At the LAK on r²SCAN geometries level, an O atom (bonded to 3 In and 1 Ga; to 2 In and 1 Ga without the defect; 2.85 Å from the defect) at an O vacancy holding two H (charge 0; as two H on metals; the missing O was bonded to 1 In, 1 Ga and 2 Zn; nearest metals Ga at 1.9 Å, Zn at 2.1 Å, Zn at 3.1 Å, In at 3.3 Å and In at 3.4 Å) in amorphous InGaZnO4 (cooled at 270 K/ps) (remark: such values missed their lab check; a learned potential made the glass; includes a lasting rearrangement of the glass; the sign means little, as η is near 1) shows a ¹⁷O C_Q of -3.16 MHz.